DFT results

Task: estimate the r2SCAN on r2SCAN+rVV10 geometries result for a C atom (in C6H18HfN3; bonded to 3 H and N; one of 6 alike) of reacted Hf(NMe2)4 (split into C6H18HfN3 (on Mo and O) and C2H6N (on Mo)) on Mo(110), with half a layer of O in threefold hollows (2×1) (coverage 0.89 per nm²) (remark: other products may be lower).
Answer: Bader charge of C (ground state) 0.30 e, Bader charge of C (with the core hole, counting its charge) -0.79 e, adsorbate's gain of Bader electrons with the core hole (which overstates the charge transfer) 0.45 and range of the initial-state C 1s shifts over the like atoms (highest less lowest) 0.38 eV

Task: estimate the ωB97M-V//PBE0-D3(BJ) result for the gas-phase reaction SiBr4 + H2S → SiBr3(SH) + HBr (remark: not checked against measurements; the barrier from the reactants' complex may be much higher).
Answer: activation enthalpy at 298 K (one step, from separated reactants) 149.2 kJ/mol, Gibbs energy of activation at 298 K and 1 bar (one step, from separated reactants) 190 kJ/mol, Gibbs energy of activation at 500 K and 1 bar (one step, from separated reactants) 218 kJ/mol and Gibbs energy of activation at 700 K and 1 bar (one step, from separated reactants) 246 kJ/mol

Q: What does r²SCAN give for polar orthorhombic (Pca21) Hf0.5Zr0.5O2 with Ga on 3.12% of the cation sites and Ta on 3.12% of the cation sites (stress-free, one quasi-random Hf15Zr15GaTaO64 cell, uniform polarization reversal through the tetragonal structure) (remark: not checked against measurements)?
A: The switching barrier is 43.8 meV per formula unit, the energy of the reversed state relative to the start, with the dopants left in place is 0.6 meV per formula unit and the spontaneous polarization (half the charge switched along c) is 49.6 μC/cm².

Q: What does r2SCAN+rVV10 give for the band of the symmetric N-H stretch of weakly hydrogen-bonded NH2 bonded to Si (one mode per cell) at the reacting site after the step N-MoCl4* + NH3 → N-MoCl3(NH2)* + HCl (earlier: MoCl5 binds at N-H and loses Cl as HCl; one surface proton had also moved) on β-Si3N4(0001) with surface densities of 6.0 nm⁻² for NH2 and 6.0 nm⁻² for NH (1.5 nm² supercell) (remark: not checked against measurements; the product may have lower forms)?
A: The infrared intensity (per cell, field normal to the surface) is 6.8 km/mol.

Q: What does transition-state theory on optB88-vdW//r2SCAN+rVV10 give for the reaction Ge-H* + Ge2H6 → Ge-GeH2(GeH3)* + H2 on H-terminated Si0.5Ge0.5(100)-(2×1) (one H per dimer atom) (at a gas pressure of 10 Pa, in a 1.22 nm² simulation cell) (remark: r2SCAN+rVV10 missed its lab check on sticking probabilities; a lower path may exist; one random arrangement of the alloy)?
A: The Arrhenius activation energy of the reaction from the adsorbed state (250 °C) is 1.73 eV, the log10 of the rate constant of the reaction from the adsorbed state in s⁻¹ (250 °C) is -4.3, the log10 of the reverse rate constant in s⁻¹ (250 °C) is -10.2 and the log10 of the reaction probability per collision (250 °C) is -16.7.

Q: What does HSE06 (relaxed in HSE06) give for O interstitial in amorphous In-Ga-O (In:Ga = 3:1) (site whose q = 0 relaxed structure is a peroxide, cation distances 2.11 Å (In) and 2.13 Å (In) for one O, 2.12 Å (In) and 2.14 Å (Ga) for the other) (remark: a learned potential made the glass; not checked against measurements, and a related check on crystals missed; one site in one model; includes a lasting rearrangement of the glass)?
A: The transition level below conduction band (0/-1) is 0.12 eV, the transition level above valence band (0/-2) is 1.63 eV and the transition level above valence band (0/-1) is 2.18 eV.

Task: estimate the HSE06 ΔSCF on r2SCAN geometries result for a Zn atom (with a share of the trapped electrons; neighbours O at 1.93 and 1.97 Å; nearest metal Ga at 2.34 Å; 1.66 Å from the defect) at an O vacancy (charge 0; the missing O was bonded to 2 Ga and 3 Zn; nearest metals Zn at 1.7 Å, Ga at 1.7 Å, Ga at 2.3 Å, Zn at 2.4 Å and Zn at 2.5 Å) in InGaZnO4 (amorphous, low density, 5.53 g/cm³) (remark: not checked against measurements; a learned potential made the glass).
Answer: core-level Zn 2p binding-energy shift (relative to its element's mean in the defect-free film) 0.52 eV

Task: estimate the scalar-relativistic LDA result for the Ne–W pair (neutral atoms, isolated) (energies in the center-of-mass system, collision at zero impact parameter, lowest state found) (remark: not checked against measurements).
Answer: distance of closest approach (at 1000 eV) 0.511 Å and distance of closest approach (at 3000 eV) 0.3503 Å

Task: estimate the r2SCAN+rVV10 result for Ti-doped tetragonal Hf0.5Zr0.5O2 (P42/nmc) with 12.5% of the cation sites substituted (epitaxially strained to the (111) plane of the polar phase at 0% biaxial strain, in its own lowest-energy orientation, single Hf14Zr14Ti4O64 SQS) (remark: the tetragonal cell is distorted, and is tetragonal only on average).
Answer: volume per cation site 33.37 Å³ and mean in-plane stress (positive if tensile) 0.5 GPa

Task: estimate the r2SCAN+rVV10 on rescaled rev-vdW-DF2 geometries result for H out-diffusion at the W(110) surface (1.8 × 10¹⁴ H atoms/cm², migration from the most favorable site 2.15–4.3 Å deep to the most favorable one no deeper than 2.15 Å).
Answer: overall barrier (without zero-point energy) 0.44 eV

Task: estimate the rev-vdW-DF2 result for Mo adatom on free-standing monolayer h-BN (remark: the electrons may not be bound; such values missed their lab check).
Answer: transition level above valence band (0/-1) 4.45 eV and transition level relative to the vacuum level (0/-1) -1.53 eV

Task: estimate the r2SCAN+rVV10//rev-vdW-DF2 result for SiF3 adsorbed on CsCl-type RuSi(110) with Ru/Si termination (remark: the same calculation in rev-vdW-DF2 missed its lab check).
Answer: formation energy (against HF(g), SiH4(g) and H2(g)) -5.19 eV

Task: estimate the DFT-LDA result for O-deficient orthorhombic Pca2_1 Hf0.75Zr0.25O2 with uncompensated vacancies on 3.12% of the O sites (σ = 0, Hf24Zr8O62 SQS (one configuration), lowest path found for P reversal of 32 f.u., no constraint on the path) (remark: not checked against measurements; a path that begins at a vacancy wasn't tried).
Answer: switching barrier 52.6 meV per formula unit

Q: What does HSE06 on r2SCAN+rVV10 geometries give for monoclinic (P21/c) ZrO2 with Y on 6.25% and Ge on 3.12% of cation sites and compensating vacancies on 1.56% of O sites (zero pressure, one Zr29Y2GeO63 SQS) (remark: not checked against measurements)?
A: The energy relative to the polar Pca21 phase is -50.4 meV per formula unit.

Task: estimate the ωB97M-V/C-PCM//B3LYP-D4 with no outer waters result for the aqueous half-reaction [MoOF4(H2O)]⁻ + H⁺ + e⁻ ⇌ [MoF4(OH)(H2O)]⁻ (remark: the same calculation in ωB97M-V/SMD missed its lab check).
Answer: standard reduction potential vs SHE -0.40 V

Q: What does r2SCAN+rVV10 give for a free-standing (-101) film of 8 cation layers cut from monoclinic (P21/c) HfO2 (in-plane lattice relaxed, with areas as cut, bare) (remark: not checked against measurements; the k-mesh can miss a band edge)?
A: The electron affinity (from the bulk band edge, mean of both faces) is 2.56 eV.

Task: estimate the scalar-relativistic MP2 result for an isolated pair of neutral H and P atoms (lowest electronic state found, classical scattering by the repulsive part of the potential, by centre-of-mass energy) (remark: not checked against measurements).
Answer: momentum-transfer cross section (at 100 eV) 0.731 Å², momentum-transfer cross section (at 300 eV) 0.268 Å², momentum-transfer cross section (at 1000 eV) 0.0736 Å² and momentum-transfer cross section (at 3000 eV) 0.0186 Å²

Q: What does r2SCAN ΔSCF on r2SCAN+rVV10 geometries give for an O atom (bonded to O, and to 2 Ru of the surface) of intact adsorbed O3 on (2×2)-O/Ru(0001) (0.25 ML, hcp hollow) (surface coverage 0.99 nm⁻²) (remark: not checked against measurements; at best metastable, as a reacted form is lower)?
A: The core-level O 1s binding-energy shift (relative to O bonded to O in gaseous O3, after adding the adsorbate-free surface's work function) is -5.39 eV, the initial-state part of the O 1s shift (relative to O bonded to O in gaseous O3, after adding the adsorbate-free surface's work function) is -0.44 eV and the final-state (screening) part of the O 1s shift (relative to O bonded to O in gaseous O3, after adding the adsorbate-free surface's work function) is -4.95 eV.

Task: estimate the r²SCAN result for O interstitial in amorphous Ga-Zn-O (Ga:Zn = 1:1) (charge 0, as a peroxide ion, with O bonded to Zn at 1.96 Å, Zn at 1.98 Å, and O bonded to Ga at 1.91 Å, Zn at 2.17 Å) (remark: a learned potential made the glass).
Answer: O-O bond length 1.504 Å, highest harmonic wavenumber of the defect's atoms, with the host held 842 cm-1 and mean Bader charge of that O -0.71 e

Q: What does r2SCAN+rVV10 give for wurtzite AlN doped with 8.33% In on the cation sites, with the dopants aligned in continuous columns along the c axis (no external stress, supercell composition Al44In4N48, one polar domain) (remark: not checked against measurements)?
A: The elastic constant C11 is 387 GPa, the elastic constant C12 is 138 GPa, the elastic constant C13 is 106 GPa, the elastic constant C33 is 376 GPa and the elastic constant C44 is 113 GPa.

Q: What does r²SCAN give for polar orthorhombic (Pca21) ZrO2 with In on 12.5% of the cation sites and compensating vacancies on 3.12% of the O sites (zero pressure, one Zr28In4O62 SQS) (remark: not checked against measurements)?
A: The mean optical permittivity is 4.91.

Q: What does r²SCAN give for interstitial manganese (Mn_i) diffusion in ordered Hf0.5Zr0.5O2 (Pc, #7) (an ordered alloy, path: the lowest for long-range travel along one line, charge +3) (remark: a rival form or path lies close; the supercell may bias an open shell's anisotropy; not checked against measurements)?
A: The migration barrier at a hydrostatic volume change of -1.5% is 2.548 eV, the migration barrier at a hydrostatic volume change of +1.5% is 2.389 eV, the migration barrier at -2% biaxial strain in the (001) plane is 2.549 eV, the migration barrier at +2% biaxial strain in the (001) plane is 2.350 eV, the migration barrier at -1% strain under uniaxial stress along [100] is 2.513 eV and the migration barrier at +1% strain under uniaxial stress along [100] is 2.395 eV.

Task: estimate the transition-state theory on rev-vdW-DF2//r2SCAN+rVV10 (no better than guessing on published processes) result for the initial uptake of RuO4 after the inhibitor butanoic acid (100 Pa; a layer with a one-molecule gap in each cell wherever it stays, which leaves SiOCH with none) on bare Cu(111) versus methylated amorphous SiO2 (a model of SiOCH), with 2.8 Si-CH3 and 1.4 OH per nm² (precursor at 10 Pa) (remark: this method missed its lab check on sticking probabilities; first steps on ideal surfaces, not a film's selectivity; one patch of a glass that a learned potential made; the slab may have a lower form; this approach missed its lab check on selectivity; uptake on Cu(111) is rough; uptake on SiOCH may be too low).
Answer: log10 of the uptake rate on Cu(111) over that on SiOCH (150 °C) 12.6, log10 of the uptake rate on Cu(111) over that on SiOCH (250 °C) 10.4 and log10 of the uptake rate on Cu(111) over that on SiOCH (350 °C) 10.6

Task: estimate the HSE result for a vacant O site near the interface of SiO2 on 4H-SiC (0001) and (000-1) (0.9 Å into a-SiO2 from interface 1, SiO2/4H-SiC(0001) (Si face), 2 Si neighbors) (remark: one site in one model; one charge is only metastable; this method missed its lab check).
Answer: transition level above valence band of 4H-SiC (+1/0) -0.25 eV, transition level below conduction band of 4H-SiC (+1/0) 3.38 eV, transition level above valence band of amorphous SiO2 (+1/0) 1.97 eV and transition level below conduction band of amorphous SiO2 (+1/0) 5.50 eV

Q: What does ωB97M-V/C-PCM//B3LYP-D4 give for the breaking of the Si-O bond in a cluster model of SiO2, Si(OH)F2-OSiH3, on reaction with H3PO4 in the aqueous phase (3 additional explicit water molecules, 1 M etchant, associative mechanism) (remark: this method missed its lab check)?
A: The Gibbs energy of the reactant complex relative to the separated reactants (25 °C) is 11.3 kJ/mol, the Gibbs energy of the first transition state relative to the separated reactants (Si-O forms, 25 °C) is 33.6 kJ/mol, the Gibbs energy of the first intermediate relative to the separated reactants (adduct, 25 °C) is 31.9 kJ/mol, the Gibbs energy of the second intermediate relative to the separated reactants (adduct, 25 °C) is 51.8 kJ/mol, the Gibbs energy of the third transition state relative to the separated reactants (Si-O breaks, 25 °C) is 52.4 kJ/mol and the Gibbs energy of the product complex relative to the separated reactants (25 °C) is 54.3 kJ/mol.

Q: What does r2SCAN + Kubo-Greenwood on PBEsol geometries give for randomly distributed C interstitials in RuAl (Pm-3m, #221) (6.1 defects per 100 lattice sites, static lattice, directionally averaged) (remark: not checked against measurements)?
A: The residual resistivity is 29.4 μΩ cm and the residual resistivity per defect concentration is 4.8 μΩ cm per % of sites.

Q: What does B2GP-PLYP-D3(BJ)//ωB97X-D3(BJ) give for electron-impact dissociative attachment of SnCl3(NCO) gas forming SnCl2(NCO) and Cl⁻ (remark: not checked against measurements)?
A: The thermochemical threshold energy at 0 K is 0.02 eV.

Q: What does r2SCAN+rVV10 give for the reaction [C5H7O2]* + Zr(NMe2)4 → NMe2* + [C5H7O2]Zr(NMe2)3* (Zr(NMe2)4 = tetrakis(dimethylamido)zirconium) at a full inhibitor layer of acetylacetone (enol) (bound by Hacac → C5H7O2* + ½ H2; 3.4 per nm²), less one molecule per cell, on bare TiN(100) (1.78 nm² cell) (remark: not checked against measurements)?
A: The transition-state energy (relative to the separated reactants) is 0.48 eV and the activation barrier (from the adsorbed state) is 1.26 eV.

Q: What does RPBE + a Boltzmann size-effect model give for Ti2AlC MAX phase (P63/mmc) (averaged over orientations, single crystal with fully diffuse surfaces) (remark: not checked against measurements; its bulk resistivity comes from a calculation that missed its lab check)?
A: The thin-film resistivity at 295 K (5 nm thick) is 46.3 μΩ cm, the thin-film resistivity at 295 K (10 nm thick) is 32.8 μΩ cm, the thin-film resistivity at 295 K (20 nm thick) is 25.4 μΩ cm and the thin-film resistivity at 295 K (50 nm thick) is 21.0 μΩ cm.

Task: estimate the PBE0-D3(BJ)/SMD//B3LYP-D4 result for Si–Ge bond oxidation by H2O2 in aqueous solution for the Si(OSiH3)(GeH3)2-GeH3 cluster model of SiGe beneath its native oxide (3 extra explicit H2O, [etchant] = 1 M, multistep oxidation pathway) (remark: this method missed its lab check; ωB97M-V's barriers for Ge and SiGe are far above those from measured etch rates).
Answer: Gibbs energy barrier at 25 °C (largest rise from the reactants or any minimum reached first) 88.2 kJ/mol and log10 of the Eyring rate per bond in s⁻¹ (25 °C, 1 mol/L of etchant) -2.7

Q: What does r2SCAN ΔSCF on r2SCAN+rVV10 geometries give for a surface O atom (bonded to Si, and to Si of the adsorbate; level with the adsorbate-free surface's top heavy atom) beside reacted SiHCl3 (split into Cl3Si (on O) and H (on Si)) on dehydrated amorphous SiO2 with strained, exposed Si sites and 1.4 free OH/nm² (surface coverage 0.69 nm⁻²) (remark: its lab check passed, but had no case like this; one small patch, and a learned potential made the glass; the surface is metastable, as it has a lower form; other products may be lower)?
A: The core-level O 1s binding energy (from the vacuum level of the adsorbate-free surface, calibrated to one measured line) is 538.09 eV, the core-level O 1s binding-energy shift (relative to the substrate's own line) is -0.08 eV, the initial-state part of the O 1s shift (relative to the substrate's own line) is -0.02 eV and the final-state (screening) part of the O 1s shift (relative to the substrate's own line) is -0.06 eV.

Q: What does r2SCAN+rVV10 give for polar orthorhombic (Pca21) Hf0.5Zr0.5O2 with Sc on 6.25% of the cation sites and compensating vacancies on 1.56% of the O sites (epitaxially strained to the (111) plane of the polar phase at -3% biaxial strain, in its own lowest-energy orientation, single Hf15Zr15Sc2O63 SQS) (remark: not checked against measurements)?
A: The shortest edge of the pseudocubic cell is 4.996 Å, the middle edge of the pseudocubic cell is 5.028 Å and the longest edge of the pseudocubic cell is 5.169 Å.